According to HSE06 on r2SCAN geometries, an O atom (bonded to 2 Ga and 1 Zn at 1.87 to 1.91 Å) in a-InGaZnO$_4$ at a low density of 4.75 g/cm³ (quenched structure 5, no defects) (remark: such values missed their lab check; a learned potential made the glass) has a NQCC C_Q for ¹⁷O of 6.07 MHz.